Formula & Space group & Functional & Remark & Conduction-band effective mass [mₑ] \\
\hline
Be2Zn3S2Te3 & R3m & PBEsol & - & 0.20 \\
Ca3In3S3ICl2 & Cm & r²SCAN+rVV10 & doubtful & 0.97 \\
Sr3Ca3SnS8 & R-3m & r2SCAN & - & 0.38 \\
ordered KLiSe0.5Te0.5 & P4mm & AM05 & - & 0.27 \\
ordered CdS0.4Se0.2Te0.4 & R3m & r2SCAN & - & 0.10 \\
ScBS3 & C2/m & TASK & - & 1.38 \\
BiSb3S4Se2 & Cm & rVV10 & doubtful: the gap is so narrow that the bands may be inverted & 0.24 \\
ordered Cs0.5K0.5AgTe & P-3m1 & r2SCAN & - & 0.11 \\
SrB2C2 & I4/mcm & mTASK & - & 1.02 \\
Rb2Na2SeTe & P4mm & PBEsol & - & 0.22 \\
K2ScSbTe3S & Pm & HLE17 & doubtful & 3.21 \\
NaSnAs & R3m & rMS-RPBEl & doubtful: the cell isn't fully relaxed & 0.28 \\
ordered Sc0.4Al0.6N & Imm2 & TASK & - & 0.85 \\
Ba4N2FBr & R-3m & LDA & - & 0.59 \\
CuAl2SbSe2 & I-4m2 & r2SCAN & - & 0.15 \\
Y4SiGe3O14 & Pm & SOGGA11 & - & 0.71 \\
RbKPdBrCl3 & Pm & vdW-DF2 & - & 0.94 \\
H8PNF2 & F-43m & TASK & - & 0.84 \\
Li2TlBiI4Br2 & P1 & PBEsol & doubtful & 0.53 \\
SrCu2SiSe4 & I-42m & HISS & doubtful & 0.40 \\
VTlF3 & Pm-3m & r2SCAN & - & 0.43 \\
LaTlSSe & P-6m2 & r2SCAN & - & 1.02 \\
ordered AlP0.25As0.25Sb0.5 & R3m & mBJ & - & 0.26 \\
LaPtAsO6 & P312 & HSE06 & doubtful & 3.27 \\